At the DFT (PBEsol) level, Zr<sub>Ta</sub> in K<sub>2</sub>TaNbO<sub>6</sub> [P4/mmm, No. 123] (1 in every 4 substituted) (remark: doubtful: the moment doesn't fit the electron count, so bands are partly filled on this k-mesh) shows a calculated largest eigenvalue gap in the neighborhood of the Fermi level of 1.519 eV and a calculated HOMO-LUMO gap of 0.000 eV. Experiment gives undoped KTa0.5Nb0.5O3 (alloy) a band gap of 3.6 eV.

At the DFT (PBEsol) level, wurtzite ZnS (10-10) [P6<sub>3</sub>mc, No. 186] (6.6-Å-thick slab) shows a VBM depth below vacuum of 5.97 eV. In experiments on ZnS (phase not stated), the ionisation energy is 7.5 eV (photothreshold).

At the optB86b-vdW level, In<sub>2</sub>Ga<sub>2</sub>Se<sub>3</sub>Te [P3m1, No. 156] shows a calculated HOMO-LUMO gap of 0.030 eV.

According to DFT (PBEsol), Zr substituting for Ti (site 2 of 3) in TaTi3Si3Ge [Pmm2] (under -1.2% of biaxial strain in the (001) plane (on the ordered crystal's own axes), 16.7% Zr) has an electronic DOS in a window of about ±0.4 eV centered on the Fermi energy of 0.552 states/eV per atom.

At the PET-OMat-S (machine-learned potential) level, cubic Sr3AsBr3 [Pm-3m] shows a bulk modulus B<sub>0</sub> of 28 GPa.

At the DFT (PBEsol) level, Ca<sub>6</sub>SiGeO<sub>2</sub> [Imm2, No. 44] shows a heat of formation of -1.60 eV/atom.

At the DFT (PBE) level, Cu<sub>i</sub>[0] in Ba<sub>3</sub>HfTi<sub>2</sub>O<sub>9</sub> [Cmm2, No. 35] (vs. pure elements, 30 atoms/cell) (remark: doubtful: it includes the strain energy of another functional's geometry) shows a formation energy E<sub>f</sub> of 5.23 eV.

At the DFT (PBEsol) level, Ga<sub>Zn</sub> (site 1 of 2) in ordered Mg<sub>0.5</sub>Zn<sub>0.5</sub>O [P3m1, No. 156] (25% Ga-doped) shows a calculated HOMO-LUMO gap of 0.000 eV.

According to r²SCAN+D3(BJ), the (100) surface of Hf2Pd [I4/mmm] (9.8 Å film) has an electronic DOS in a window of about ±0.2 eV centered on the Fermi energy of 0.701 states/eV per atom.

At the PBE+D3(BJ) level, Ga4Se3S [P3m1] shows a unit-cell parameter a of 3.736 Å and a unit-cell edge length c of 15.83 Å.

According to HSE06@PBE, MgHgZn<sub>2</sub>S<sub>4</sub> (11-20) [P3m1, No. 156] (3.9-Å-thick slab) has a calculated band-gap energy of 3.48 eV.

At the DFT (PBE) level, V<sub>Ga</sub>[0] (site 2 of 3) in ordered In<sub>0.5</sub>Ga<sub>0.5</sub>N [Cm, No. 8] (36 atoms/cell) shows a net spin magnetization integrated over the cell of 2.99 Bohr magnetons and a maximum site-projected spin moment of 0.498 Bohr magnetons.